Simulation summary

formula & symmetry & system & functional & remark & result \\
\hline
additional tin atom in the amorphous Ni$_{55}$W$_{45}$ matrix & - & initial guess: largest voids, structure relaxed, mean across sites & DFT (r2SCAN) & not checked against measurements; a learned potential made the glass & solution energy with respect to elemental bulk Sn 0.45 eV \\
γ-InSe (R3m) doped with P on 6.25% of the Se sites (1.1×10²¹ cm⁻³) & - & bulk layered crystal, periodic neutral dopants, site beside 3 In (lower half of its layer, along z), undoped r2SCAN+rVV10 lattice, site symmetry 3m, no SOC & TASK on r²SCAN+rVV10 geometries & the same calculation in HSE06 missed its lab check; another form is close in energy, and other methods may prefer it & increase in the optical gap ΔE$_{g}$,opt 0.593 eV \\
cobalt disilicide & #225 & Be replacing Co & RPBE on r²SCAN geometries & not checked against measurements & dissolution energy of Be with elemental bulk Be and Co as reference states 1.31 eV \\
interstitial O near the interface of SiO2 on 4H-SiC(11-20) & - & 0.0 Å into the amorphous SiO2 from interface 1, bonded to 3 Si at charge +2, bonded to 2 Si at charge -2 & TASK & one site in one model; includes a wider rearrangement of the stack; the defect moves or rebonds away from this site; its depth differs with its charge; the same calculation in HSE06 missed its lab check & Fermi level above the 4H-SiC VBM at which charge states +2 and 0 have equal formation energy 1.08 eV \\
gas-phase silylation of the 1,5-cyclooctadiene complex Ru(CH$_{2}$CHCH$_{2}$)$_{2}$(cod) with SiH$_{4}$ to Ru(CH$_{2}$CHCH$_{2}$)(SiH$_{3}$)(cod) + CH$_{3}$CHCH$_{2}$ & - & cod: 1,5-cyclooctadiene & ωB97X-D3(BJ) & - & distance between the newly bonded Ru and Si atoms in the first product 2.30 Å; Mayer bond order of the first product's new ruthenium–silicon bond 1.05; Ru Hirshfeld charge (first product) 0.31 e; r_H–C (new bond in product 2) 1.10 Å; MBO of the newly formed H–C bond in product 2 0.96 \\
substitutional tin on an zirconium site in a-Cu$_{50}$Zr$_{50}$ & - & averaged over sites & RPBE on r²SCAN geometries & not checked against measurements; a learned potential made the glass; only 1 site gave a value & formation energy of the substitutional atom, bulk Sn and Zr references -0.45 eV \\
Mg at the Ir(111)/TiN(111) coincidence interface with Ti-terminated TiN & - & one impurity atom per 1.02 nm², near-coincidence match of 16:13 surface cells, in-plane rotation 13.9°, misfit accommodated by straining TiN 0.8% and 0.8% & DFT (r2SCAN) & not checked against measurements; an idealized interface, with no sites tried inside the TiN; the conductor would break within itself first & free-surface segregation energy of a solute from a substitutional site in bulk Ir to the Ir fracture surface (negative if bound) -0.95 eV \\
subsurface interstitial N under the Ti(0001) surface & - & 1.9 N atoms/nm², most stable site up to 2.15 Å deep & rev-vdW-DF2 & this method missed its lab check on pure metals; magnetic, but relaxed without spin & absorption energy of N relative to NH$_{3}$(g) − 3/2 H$_{2}$(g) (negative = exothermic) -2.77 eV; ΔE relative to on-surface N -0.51 eV \\
tungsten & #223 & substitutional Nb dopant, lowest-energy inequivalent site & RPBE on r²SCAN geometries & not checked against measurements & Nb defect formation energy (reference: elemental bulk Nb) -0.13 eV \\
nitrogen vacancy near the Al$_{2}$O$_{3}$/Al$_{0.25}$Ga$_{0.75}$N(0001) interface & - & 6.1 Å into the Al0.25Ga0.75N from interface 2, the N face, (000-1), of Al0.25Ga0.75N against Al2O3, at a site bonded to 1 Al + 3 Ga, Fermi level at the VBM of Al0.25Ga0.75N, against N2 molecules & hybrid DFT (HSE06) & one site in one model; not checked against measurements & ΔE$_{f}$, charge state +3 -0.05 eV; ΔE$_{f}$, charge state +1 1.33 eV; ΔE$_{f}$, charge state 0 4.60 eV; ΔE$_{f}$, charge state -1 8.06 eV \\
monoclinic hafnia & - & vacancy–Mg defect pair (V$_{O}$–Mg$_{Hf}$), O site, CN = 3 (Hf), d$_{avg}$ = 2.08 Å, M = 0 μB (q = 0), 1 μB (q = -1), metastable at q = 0 & DD-r²SCAN & the host also self-traps holes; such values missed their lab check & vertical emission energy for radiative hole capture at charge state -1 3.56 eV; vertical excitation energy from the VBM to the defect level, initial charge state 0 6.03 eV \\
amorphous In-Ga-O with In:Ga = 1:5 & - & O atom (neighbours Ga at 1.87 Å (which has 4 O), Ga at 1.88 Å (5 O), Ga at 1.91 Å (5 O)), defect-free quenched configuration #7, spectral broadening 1 eV, measured ZnO peak used as the energy calibration standard & r²SCAN with a full core hole & not checked against measurements; a learned potential made the glass & σ$_{peak}$ (O K-edge absorption, 1st of 3 peaks) 1.16 Mb; O K-edge XAS peak cross-section (peak 2 of 3) 0.77 Mb; O K-edge NEXAFS cross section at the 3rd of 3 maxima 0.44 Mb \\